Simulation summary

When Ta on Hf's site in HfZrO4 (Pc) (an ordered alloy) is calculated with PBE0 (remark: some electrons of Ta_Hf(-3) may be the host's own), the metastable triple acceptor level (3−/2−) above E_v is 5.45 eV. When a Sr–Si defect pair (Sr_Hf–Si_Hf) in polar orthorhombic hafnium oxide (Pca21) is calculated with r2SCAN meta-GGA (remark: some electrons of Si_Hf–Sr_Hf(-4) may be the host's own), the metastable transition level (4−/3−) above E_v is 4.58 eV. We ran r2SCAN meta-GGA on a vacancy–C defect pair (Vac_O–C_O) in bixbyite indium oxide (Ia-3) (remark: C_O–v_O(+8) may not be converged; the host may rearrange around C_O–v_O(+8)) and found that its metastable transition level (7+/8+) above E_v is -0.11 eV. We ran PBE0 on an Y–O defect pair (Y_Al–O_N) in wurtzite aluminum nitride and found that its metastable donor level (0/+) above E_v is 5.39 eV and its metastable acceptor level (−/0) above E_v is 5.39 eV. When a Nb–Ca defect pair (Nb_Zr–Ca_Zr) in m-zirconia is calculated with HSE06 hybrid DFT (remark: the host may rearrange around Ca_Zr–Nb_Zr(+1)), the metastable donor level (0/+) above E_v is 1.43 eV and the metastable donor level (0/+) below E_c is 3.78 eV. When a H–F defect pair (H_i–F_O) in zircon (ZrSiO4) is calculated with r2SCAN meta-GGA, the metastable double donor level (+/2+) above E_v is 4.56 eV and the metastable donor level (0/+) above E_v is 1.57 eV. We ran HSE06 hybrid DFT on a vacancy of Ge next to a vacancy of O in rutile GeO2 (P42/mnm) (remark: the host may rearrange around v_Ge–v_O(+1); v_Ge–v_O can rearrange into a lower defect) and found that its metastable donor level (0/+) above E_v is 1.48 eV and its metastable donor level (0/+) below E_c is 2.26 eV. When Sr vacancy in tetragonal SrTiO3 (I4/mcm) is calculated with HSE06 hybrid DFT (remark: sensitive to the host's soft mode; the perfect host can distort, which the reference lacks; the host may rearrange around v_Sr(0)), the metastable acceptor level (−/0) above E_v is 0.88 eV and the metastable acceptor level (−/0) below E_c is 2.51 eV. We ran HSE06 hybrid DFT on a H–vacancy defect pair (H_i–Vac_Si) in hafnium silicate (HfSiO4) (I41/amd) (remark: the host may rearrange around v_Si–H_i(0)) and found that its metastable acceptor level (−/0) above E_v is 2.91 eV and its metastable acceptor level (−/0) below E_c is 4.33 eV. When Mg on Zn's site next to a vacancy of Ga in InGaZnO4 (P2/m) (an ordered alloy) is calculated with HSE06 hybrid DFT (remark: the host may rearrange around Mg_Zn–v_Ga(0)), the metastable acceptor level (−/0) above E_v is 1.88 eV and the metastable acceptor level (−/0) below E_c is 1.11 eV. We ran HSE06 hybrid DFT on a vacancy–S defect pair (Vac_O–S_O) in low quartz (silica) and found that its metastable donor level (0/+) above E_v is 1.71 eV and its metastable donor level (0/+) below E_c is 6.07 eV. We ran r2SCAN meta-GGA on a H–Y defect pair (H_i–Y_Al) in α-alumina (R-3c) and found that its metastable acceptor level (−/0) above E_v is 3.41 eV.